Computed values

BaSr3Zr4O12 (space group Pm) by r2SCAN, of the electrons alone, at long wavelengths -> birefringence 0.010, refractive index 2.076
Sc4Bi3Se (space group P4/mmm), spin-orbit: if heavy by the Boltzmann equation for a metal (on r2SCAN's electron-phonon coupling, with PBEsol's spin-orbit correction) -> phonon-limited resistivity at 300 K in r2SCAN, with any correction for spin-orbit coupling 69.71 μΩ cm, phonon-limited resistivity at 300 K along the best direction in r2SCAN, with any correction for spin-orbit coupling 68.36 μΩ cm, ratio of the highest to the lowest resistivity by direction in r2SCAN, with any correction for spin-orbit coupling 1.06, mean free path of electrons at 300 K in r2SCAN, with any correction for spin-orbit coupling 5.0 nm, Drude lifetime of the electrons at 300 K in r2SCAN, with any correction for spin-orbit coupling 9.1 fs, resistivity at 300 K of a square wire 8 nm wide in r2SCAN, with any correction for spin-orbit coupling 101.7 μΩ cm
B2 ScPt (space group Pm-3m) by r2SCAN -> net moment 0.0 μB/atom
Na7SbO6 (space group R3) by HSE06, on the structure from r2SCANh -> electronic permittivity in HSE06 2.75
orthorhombic AgAlO2 by HSE06 -> electronic permittivity 3.52, lowest optical vibration at Γ 50 cm⁻¹, highest vibration at Γ, with the longitudinal shift 907 cm⁻¹
CuCd2InS4(010) surface (space group Cm) by r2SCAN -> surface energy 0.4 J/m2
Sc12Ni6Bi (space group Im-3) by r2SCAN -> ratio of the second-greatest to the greatest of the three principal plasma energies 1, share of sunlight that a flat surface absorbs 45 %, transmittance of daylight through a film 10 nm thick 23 %, plasmonic quality −ε1/ε2 at 633 nm 0.00, reflectance at 633 nm 51 %, contrast of the reflectance between polarisations at 633 nm 0 points
Pb3SnTe4 (space group Cmmm) by r2SCAN+rVV10 -> volume 34 Å³/atom